At the r2SCAN+U level, NiTcSb2O6 (space group C2/c) shows a ΔE_f of -1.42 eV per atom.

According to r2SCAN+U, Mg3VO4 (space group Pm-3m) (remark: without LO-TO splitting) has a highest optical phonon frequency at Γ of 535 1/cm.

At the HSE06+D3 level, PbSb2Te4 (space group R-3m) shows a magnetic moment per atom of 0.00 μB per atom.

According to Boltzmann equation in r2SCAN, Ca3GeO (space group Pnma) has a ratio of coherence conductivity κ_c to total lattice thermal conductivity κ_L at 300 K (BTE with the r2SCAN functional) of 15.27 %, an anisotropy factor κ_lat(max)/κ_lat(min) at T = 300 K from the BTE with the r2SCAN meta-GGA of 1.12, a 300 K lattice thermal conductivity (LTC) in the lowest-κ direction from r2SCAN Boltzmann transport calculations of 2.66 W/(m K), an average phonon linewidth-to-frequency ratio at 300 K from the Boltzmann transport equation with r2SCAN of 2.34 % and an orientationally averaged κ_lat at 300 K from r2SCAN of 2.85 W/(m K).

According to rev-vdW-DF2, AcIrI (space group R-3m) has a ΔE_f of -1.12 eV per atom.

According to HSEsol, chalcopyrite AgAlTe2 has a magnetic moment per atom of 0.00 μB per atom.

At the DFT-HSE06 level, Na4SnO3 (space group Cc) shows a κ_L along a at 300 K (HSE06, BTE) of 1.58 W/(m K), a lattice thermal conductivity κ_b at 300 K from HSE06 BTE calculations of 1.12 W/(m K), a lattice thermal conductivity along the c axis at 300 K (BTE, HSE06) of 1.46 W/(m K), a thermal-conductivity-weighted median phonon mean free path at 300 K from HSE06 BTE calculations of 12.7 nm, an average lattice thermal conductivity without isotope scattering at 300 K from the Boltzmann transport equation using HSE06 of 1.43 W/(m K) and a relative contribution of four-phonon processes to the scattering of heat-carrying modes at 300 K, from the Boltzmann transport equation with HSE06 of 14.0 %.

At the Boltzmann transport at a constant relaxation time (r2SCAN's bands fitted to HSE06's, with spin-orbit coupling) level, BiRhTe (space group P2_13) (temperature: 600, bands: hse06) shows an intrinsic (undoped) thermoelectric power at 600 K of 185 μV K⁻¹.

At the Boltzmann equation in r2SCAN level, langasite-type Sr3Al3NbSi2O14 (temperature: 300) shows an orientation-averaged phonon thermal conductivity at 300 K from r²SCAN Boltzmann transport calculations of 2.67 W/(m K), a 300 K lattice thermal conductivity (LTC) in the lowest-κ direction from r2SCAN Boltzmann transport calculations of 2.28 W/(m K), an anisotropy factor κ_lat(max)/κ_lat(min) at T = 300 K from the BTE with the r2SCAN meta-GGA of 1.51, a r2SCAN average phonon linewidth-to-frequency ratio at 300 K of 2.2 % and a ratio of coherence conductivity κ_c to total lattice thermal conductivity κ_L at 300 K (BTE with the r2SCAN functional) of 21.00 %.

According to DFT-r2SCAN, Tl2CdSnTe4 (space group I-42m) has a ΔE_f of -0.40 eV per atom.

According to DFT-r2SCAN, Bi4Ge3O12 (space group I-43d) has a highest principal lattice thermal conductivity (LTC) at 300 K from an r2SCAN phonon BTE calculation of 1.93 W/(m K).

At the DFT-r2SCAN level, the SrCu4Si2 (041) surface (space group Cmmm) shows a vacuum work function of 3.65 eV.

At the DFT-r2SCAN level, the ordered Mg0.5Cd0.25Zn0.25O (010) surface (space group Pmn2_1) shows an E_surf of 1.03 J/m^2.

At the r2SCAN+rVV10 level, Bi3InTe6 (space group R3m) shows a max. AOFM for longitudinal acoustic waves of 17576.3 10⁻¹⁵ s³/kg, a max. Brillouin FOM (n⁷p²/ρv) of 121517 10⁻⁹ m² s/kg and a pressure derivative of the average refractive index (dn/dP) of 320.12 10⁻³ per GPa.

At the DFT-r2SCAN level, the LuSi2 (111) surface (space group Cmcm) shows a vacuum work function of 3.96 eV.

At the DFT-r2SCAN level, TaMo7 (space group Im-3m) shows a magnetic moment per atom of 0.00 μB per atom.

At the DFT-r2SCAN level, Lu4MgGe4 (space group Pnma) shows a volume of 21.0 Å³ per atom.

According to DFT-r2SCAN, Mg2NiTa2O8 (space group C2/c) has a volume of 10.9 Å³ per atom.

According to r2SCAN+rVV10, the In2HfS3 (100) surface (space group P2_1/m) has an E_surf of 0.26 J/m^2.

At the r2SCAN+U level, Mg6VO8 (space group I4/mmm) shows a magnetic moment per atom of 0.00 μB per atom.

According to phonons at Γ and the response to a field (r2SCAN), SrTiGeO5 (space group P2_1/c) has a static dielectric constant ε_s (AMSET input) of 25.5 and an effective polar optical phonon energy of 74 meV.

According to DFT-r2SCAN, Sr4Pd5Zn3 (space group Pm) has a ΔE_f of -0.57 eV per atom.

At the strained cells' stresses (r2SCAN+rVV10) level, CdGaSbS (space group Pmn2_1) (temperature: 300, bands: hse06, carriers: holes, doping: 19) shows a longitudinal elastic constant supplied to AMSET of 90 GPa.

At the DFT-r2SCAN level, Ca7Tl3N2 (space group Cmmm) shows a magnetic moment per atom of 0.00 μB per atom.